DFT-HSE06 predicts that the F$_\text{C}$–P$_\text{C}$ center in 4H-SiC (remark: at or just beyond a band edge in HSE06) has a trap level E$_{t}$ − E$_{v}$ (0/-1) of 3.20 eV and a trap depth E$_{c}$ − E$_{t}$ (0/-1) of -0.06 eV.